{"compound": "TaWMo2", "space_group": "P2/m", "system": "biaxially strained by -1% in the (001) plane", "method": "DFT-r2SCAN", "N(E) within ~0.2 eV of EF [states/eV per atom]": 0.383, "mean carrier speed at the Fermi energy [10⁵ m/s]": 7.784, "energy difference ΔE with respect to the unstrained lattice [meV/atom]": 4.615, "average in-plane stress (σxx + σyy)/2 (tensile > 0) [GPa]": -4.548}
{"compound": "stannite CFTS", "system": "ε_[110] = +1.5%, uniaxial", "method": "RPBE", "N(E) within ~0.2 eV of EF [states/eV per atom]": 0.287, "near-EF spin polarization [%]": -61.12, "largest single-site spin moment (m_max) [μ_B]": 3.169}
{"compound": "TiPd", "space_group": "R-3m", "method": "DFT-PBE", "remark": "doubtful", "N(E) within ~0.2 eV of EF [states/eV per atom]": 1.312}
{"compound": "B2 YZn", "space_group": "Pm-3m", "system": "biaxially strained by -2% in the (111) plane", "method": "DFT-PBEsol", "N(E) within ~0.2 eV of EF [states/eV per atom]": 1.143, "mean carrier speed at the Fermi energy [10⁵ m/s]": 2.849, "energy difference ΔE with respect to the unstrained lattice [meV/atom]": 8.063, "average in-plane stress (σxx + σyy)/2 (tensile > 0) [GPa]": -2.933}
{"compound": "Mo3IrCuAl3", "space_group": "P3m1", "system": "+2% biaxial strain in the (0001) plane", "method": "DFT-PBEsol", "N(E) within ~0.2 eV of EF [states/eV per atom]": 0.542, "energy difference ΔE with respect to the unstrained lattice [meV/atom]": 12.41, "average in-plane stress (σxx + σyy)/2 (tensile > 0) [GPa]": 6.295}
{"compound": "PtNi3Al4", "space_group": "P4/mmm", "system": "-4.5% uniaxial strain along [110], other dimensions held", "method": "DFT-PBE", "N(E) within ~0.2 eV of EF [states/eV per atom]": 0.408}
{"compound": "calcite-type vanadium borate", "system": "biaxially strained by +1% in the (0001) plane", "method": "DFT-PBEsol", "N(E) within ~0.2 eV of EF [states/eV per atom]": 0.410, "near-EF spin polarization [%]": 100, "largest single-site spin moment (m_max) [μ_B]": 1.904, "energy difference ΔE with respect to the unstrained lattice [meV/atom]": 2.236, "average in-plane stress (σxx + σyy)/2 (tensile > 0) [GPa]": 4.072}
{"compound": "HfTa", "space_group": "Cmmm", "system": "shear strain of +3% between the [001] and [010] directions", "method": "LAK", "N(E) within ~0.2 eV of EF [states/eV per atom]": 1.554, "mean carrier speed at the Fermi energy [10⁵ m/s]": 3.993}
{"compound": "TaGa", "space_group": "P4/mmm", "method": "DFT (LDA)", "N(E) within ~0.2 eV of EF [states/eV per atom]": 0.431, "mean carrier speed at the Fermi energy [10⁵ m/s]": 6.453}
{"compound": "TiW", "space_group": "P4/mmm", "method": "DFT-PBEsol", "N(E) within ~0.2 eV of EF [states/eV per atom]": 1.249, "mean carrier speed at the Fermi energy [10⁵ m/s]": 3.760, "near-EF spin polarization [%]": -1.60, "largest single-site spin moment (m_max) [μ_B]": 0.098}
{"compound": "NbReGe2Si2", "space_group": "Cm", "method": "DFT-PBE", "N(E) within ~0.2 eV of EF [states/eV per atom]": 0.236}
{"compound": "L12 PdCu3", "space_group": "Pm-3m", "system": "biaxially strained by -1.5% in the (001) plane", "method": "DFT-PBE", "N(E) within ~0.2 eV of EF [states/eV per atom]": 0.356, "mean carrier speed at the Fermi energy [10⁵ m/s]": 7.173}
{"compound": "Ca2FeTaO6", "space_group": "P4/mmm", "method": "DFT-PBE", "N(E) within ~0.2 eV of EF [states/eV per atom]": 0.286, "near-EF spin polarization [%]": -48.12, "largest single-site spin moment (m_max) [μ_B]": 3.052}
{"compound": "NbSnSe2Te2", "space_group": "P2/m", "system": "biaxially strained by -3% in the (001) plane", "method": "PBE+D3(BJ)", "N(E) within ~0.2 eV of EF [states/eV per atom]": 0.424, "energy difference ΔE with respect to the unstrained lattice [meV/atom]": 13.31, "average in-plane stress (σxx + σyy)/2 (tensile > 0) [GPa]": -2.746}
{"compound": "Ba2ZrRuO6", "space_group": "Fm-3m", "system": "with the lattice vectors of Ba2TiRuO6", "method": "DFT-r2SCAN", "N(E) within ~0.2 eV of EF [states/eV per atom]": 0.224, "near-EF spin polarization [%]": -100, "largest single-site spin moment (m_max) [μ_B]": 1.098}
{"compound": "NbWMo2", "space_group": "Fm-3m", "method": "DFT-PBEsol", "N(E) within ~0.2 eV of EF [states/eV per atom]": 0.488, "mean carrier speed at the Fermi energy [10⁵ m/s]": 6.965}